Simulation summary

Task: estimate the r²SCAN+rVV10//rev-vdW-DF2 result for MoOCl4 adsorbed on Si-terminated Mo5Si3(110) (remark: the same calculation in rev-vdW-DF2 missed its lab check).
Answer: energy of adsorption (negative = exothermic) -3.83 eV and formation energy w.r.t. Mo(s) + HCl(g) + H₂O(g) + H₂(g) -4.52 eV

Q: What does DD-PBE0 on r²SCAN geometries give for an extra lanthanum atom in amorphous SiO₂ with an OH content of one group per six Si atoms (net charge +1, Fermi energy at midgap, cell average over ground-state sites) (remark: not checked against measurements; the glass is a bond-switching model)?
A: The E_sol (ref. free La atom) is -8.30 eV.

Q: What does rev-vdW-DF2//r²SCAN+rVV10 give for acetic acid adsorbed on aminated monoclinic HfO2(001), with 3.8 bridging NH2 and 3.8 bridging OH per nm² (non-dissociative adsorption, θ = 0.95 nm⁻²) (remark: not checked against measurements; the surface is metastable, as it has a lower form; at best metastable, as a reacted form is lower in r2SCAN+rVV10; a bond of the surface opens)?
A: The adsorption energy, defined as E(adsorbate/surface) − E(surface) − E(free adsorbate) is -0.96 eV.

Q: What does DLPNO-CCSD(T)/CBS//B3LYP-D4 plus ωB97M-V/SMD solvation give for the aqueous reaction H2O2 + H8OSi4 (SMILES O[SiH]1[SiH2][SiH2][SiH2]1) → H2O + H8O2Si4 (SMILES O[SiH]1O[SiH2][SiH2][SiH2]1) (1 M in pure H2O, no dissociation, no explicit solvent waters) (remark: checked against only a few measurements)?
A: The reaction free energy at 25 °C is -558.1 kJ/mol.

Task: estimate the DFT-r2SCAN result for slip by 1/3[11̄00] on the (0001) plane in CdS (space group P6₃mc) (glide set, 3% tensile strain normal to the slip plane, including the work done against the constant normal stress).
Answer: slip vector magnitude 2.404 Å

Q: What does r²SCAN+rVV10 give for single Cu atom on freestanding pristine monolayer HfSe₂ in the 1T phase (at its landing site) (remark: this method missed its lab check)?
A: The distance from the sheet's mid-plane is 1.79 Å.

Task: estimate the transition-state theory on r²SCAN+rVV10 result for the reaction Si-N + NH3 → Si-NH2 + H-N of one molecule with one Si-N bond in amorphous SiBCN with 8 at.% H (Si₂₈B₂₄N₅₄C₈H₁₀ model) (at one representative 1.74 Å Si–N bond, attacked Si coordinated by 4 N, leaving N by 1 B and 2 Si at 116° and 121° to that bond) (remark: not checked against measurements; the glass is a bond-switching model; other bonds change too; the attacked bond doesn't fully break; no tunnelling or back reaction).
Answer: decadic logarithm of the kinetic prefactor in s⁻¹ with the zero-point vibrational term at 25 °C 15.5, decadic logarithm of the kinetic prefactor in s⁻¹ with the zero-point vibrational term at 400 °C 14.2 and decadic logarithm of the kinetic prefactor in s⁻¹ with the zero-point vibrational term at 900 °C 13.8

Task: estimate the rev-vdW-DF2 result for Ge in place of one Al atom 5.4 Å below the Al-terminated Al3Ti(110) surface.
Answer: height of the germanium atom over the uppermost atoms of the pristine surface -5.36 Å, distance of Ge from the ideal lattice position 0.01 Å, shortest d(Ge–Al) 2.71 Å, shortest d(Ge–Ti) 2.82 Å, net Bader charge of Ge -1.45 e and greatest distance moved by a host atom 0.06 Å

Task: estimate the HISS result for V_O near the nitrided SiO₂/polar-face 4H-SiC interface (5.4 Å into the amorphous SiO2 from interface 2, the C face, (000-1), of 4H-SiC against nitrided SiO2, at a site bonded to 2 Si, Fermi level at the VBM of 4H-SiC, against O2 molecules) (remark: one site in one model; a lower state of another sort isn't counted; not checked against measurements).
Answer: formation energy of the defect with charge q = +1 5.34 eV

Q: What does DFT-r2SCAN give for Ni-doped monoclinic ZrO₂ (P21/c) with Ni on 6.25% of cation sites and charge-compensating vacancies on 3.12% of O sites (relaxed lattice parameters and positions (zero stress), one Zr₃₀Ni₂O₆₂ SQS, no configurational averaging) (remark: not checked against measurements)?
A: The energy relative to the polar o-phase (Pca2_1) is -54.7 meV per formula unit.

Task: estimate the HSE06//r²SCAN+rVV10 result for the reaction 1/2 Cl2(g) → Cl(surface) on bare GaAs(110) following chlorine adsorption, 5.9 × 10¹⁴ cm⁻² Cl added (simulation cell with a 1.35 nm² cross-section parallel to the surface) (remark: r2SCAN+rVV10 missed its lab check on metals; a rebuilt layer, which a real surface needn't reach).
Answer: mean energy of reaction for building up this coverage from zero -1.77 eV and mean energy change of the reaction on going from 4.4 nm⁻² to this coverage -1.99 eV

Q: What does PBE0-D3(BJ)//ωB97X-D3(BJ) give for the reactant complex of the gas-phase reaction Hf(CH3)2Cp2 + Si(OH)(OSiH3)3 → Hf(OSi(OSiH3)3)(CH3)Cp2 + CH4 (singlet; second reactant: a molecular model of a lone silanol; surface modeled: silica) (remark: not checked against measurements)?
A: The H(298 K) − ΣH(free reactants, 298 K) is -32.4 kJ/mol.